(100) pyrite-type N2Si surface, top layer N, then Si, from the bulk band edges
functional: HSE06
electron affinity (EA): 0.63 eV

strontium aluminum oxide (SrAl4O7) (C2/c), point defect O_i
functional: HSE06
remark: further charges may be stable
(−1/0) charge transition level above the VBM: 2.46 eV
(−1/0) charge transition level below the CBM: 3.09 eV
(−2/−1) charge transition level above the VBM: 2.70 eV
(−2/−1) charge transition level below the CBM: 2.85 eV

(10-14) F12OTl2Zr3 surface (R-3m), top layer half a plane of F, then half a plane of F and F, from the bulk band edges
functional: r²SCAN
electron affinity (EA): 3.08 eV

strontium scandium gallium sulfide (Sr2ScGaS5) (Cmc21), point defect Ga_Sc
functional: r²SCAN with HSE06 band edges
number of unpaired spins in charge state +2: 0.00
number of unpaired spins in charge state +1: 1
number of unpaired spins in charge state 0: 0.00
number of unpaired spins in charge state -1: 1
number of unpaired spins in charge state -2: 0.00

Ca2Ga2O5 (Ima2), (010) surface, ending in half a plane of O over O
functional: r²SCAN
Δz of surface O (positive away from the slab center): -0.30 angstrom

magnesium cadmium telluride (MgCd7Te8) (F-43m), (110) facet, top layer MgCd3Te4, then Cd4Te4, from the bulk band edges
functional: r²SCAN+rVV10
electron affinity (EA): 4.22 eV

Ca6SnO8 (Fm-3m), interstitial H, in the growth that favours it most
functional: r²SCAN with HSE06 band edges
ΔE_f(q = +1) with the Fermi energy at the VBM: -2.09 eV
ΔE_f(q = 0) with the Fermi energy at the VBM: 1.97 eV
ΔE_f(q = -1) with the Fermi energy at the VBM: 5.79 eV

BaPd2Bi2 (P21/m), (100) surface, ending in Bi over BaPdBi
functional: r²SCAN+rVV10
Δz of surface Bi (positive away from the slab center): 0.03 angstrom

Ag2Al2TeSe3 (C2), (110) surface, ending in Ag over Se, from the bulk band edges
functional: HSE06
electron affinity (EA): 3.86 eV

hafnium niobium gallium carbide (HfNbGaC) (P-3m1), (10-11) facet, top layer half a plane of C, then Ga
functional: r²SCAN
γ_surf: 2.21 J m⁻²

AsIn4P3 (P-43m), self-trapped electron polaron
functional: r²SCAN+rVV10
remark: no self-trapped carrier was found
stabilisation energy of the self-trapped state: 0.00 eV

barium magnesium manganese fluoride (BaMgMnF7) (P21/c), (010) facet, top layer 2 F, then BaF
functional: r²SCAN+U
Δz of surface F (positive away from the slab center): -0.03 angstrom

calcium aluminum oxide (Ca2Al2O5) (Fmmm), point defect N_O, site 16n at 0.22 0 0.11
functional: r²SCAN with HSE06 band edges
luminescence band width at 300 K for capture of an electron by the defect with charge 0: 0.74 eV

diamond-cubic Ge (Fd-3m), Li_i-C_Ge associate
functional: HSE06
remark: shallow levels aren't counted
equilibrium charge state over the whole gap: 1 e

Ba-Ir-Ga compound Ba2IrGa (R3m)
functional: r²SCAN+rVV10
relaxation strain of the exfoliated layer: 1.4 %
basal spacing of the crystal: 8.71 angstrom
closest interlayer contact distance: 5.05 angstrom

(001) NbP2S8 surface (P-4n2), top layer S, then 2 S, P and S, from the bulk band edges
functional: HSE06
ionization potential (IP): 6.17 eV